Computed values

DFT (PBEsol) predicts that B replacing Al in cubic AlSb (neutral charge state) has an on-site IFC of B (isotropic) of 8.5 eV/Å².

DFT (r2SCAN) predicts that c-BP has an on-site IFC of B (isotropic) of 19.9 eV/Å².

DFT (r2SCAN) predicts that B replacing N in wurtzite GaN (space group P6_3mc, No. 186) (charge state +4, B relaxed off-center, resembling an interstitial–vacancy pair) (remark: rough, as a distortion around the defect is nearly unstable) has a smallest eigenvalue of the on-site force-constant matrix of B of 15.7 eV/Å², an on-site force constant of B along the intermediate principal axis of 32.3 eV/Å² and an on-site spring constant k_max of boron in the direction of greatest stiffness of 33.6 eV/Å².

hybrid DFT (HSE06) gives interstitial B in 4H-SiC (4H phase, in the +3 charge state) (remark: from a small supercell, whose images affect the defect strongly) a smallest eigenvalue of the on-site force-constant matrix of B of 12.2 eV/Å², an on-site force constant of B along the intermediate principal axis of 12.2 eV/Å² and an on-site spring constant k_max of boron in the direction of greatest stiffness of 13.1 eV/Å².

hybrid DFT (HSE06) gives interstitial B in zinc blende GeSi (space group F-43m, No. 216) (ordered approximant, net defect charge +1 e) (remark: from a small supercell, whose images affect the defect strongly) a smallest eigenvalue of the on-site force-constant matrix of B of 5.7 eV/Å², an on-site force constant of B along the intermediate principal axis of 5.7 eV/Å² and an on-site spring constant k_max of boron in the direction of greatest stiffness of 18.5 eV/Å².

DFT (r2SCAN) predicts that B replacing In in ZnInGaO4 (space group R3m, No. 160) (ordered structural model, charge-neutral, boron displaced from the lattice site on relaxation, like an interstitial with an adjacent vacancy) has a smallest eigenvalue of the on-site force-constant matrix of B of 15.9 eV/Å², an on-site force constant of B along the intermediate principal axis of 35.9 eV/Å² and an on-site spring constant k_max of boron in the direction of greatest stiffness of 35.9 eV/Å².